Simulation summary

PET-OMat-S (machine-learned potential) predicts that NbRu2Ta (P4/mmm, #123) (biaxial ε∥ = -3.6%, (001) plane) has a minimum optical phonon frequency ω_min at the Γ point (imaginary modes negative) of 98.12 cm^-1.
DFT (r2SCAN) gives YSc3Al2N6 (C2) (+2% biaxial strain in the (001) plane) a me* of 0.36 m_e.
PBE+D3(BJ) predicts that a sheet of GaTe has an IP of 4.93 eV.
DFT (r2SCAN) gives Mg2SeTe (Pmn21) a mean atomic volume of 29.7 Å³ per atom.